r²SCAN gives Pa₂GeAs₃ (space group P4̄m2) a states at Fermi level with spin-orbit coupling of 0.58 per eV per atom.
HSE06 gives Li₂GaAlTe₄ (space group I4̄) a calculated least direct gap of 2.95 eV, a calculated band gap with spin-orbit coupling of 2.25 eV and a calculated least direct gap with spin-orbit coupling of 2.69 eV.
r²SCAN predicts that Mg5Ag2Ga (space group Pbam) has a mean Bader basin volume (Mg) of 7.3 Å³, a mean Bader basin volume (Ag) of 39.4 Å³ and a mean Bader basin volume (Ga) of 37.7 Å³.
r2SCAN+rVV10 predicts that the Mössbauer signal from 119Sn nuclei in SrAgSnTe₃ (space group P2₁/m) has an isomer shift against CaSnO3 or SnO2 (Sn) of 2.92 mm/s, a quadrupole splitting (Sn) of 0.50 mm/s, a field gradient Vzz (Sn) of -5.98 ×10²¹ V/m² and a field gradient's asymmetry (Sn) of 0.19.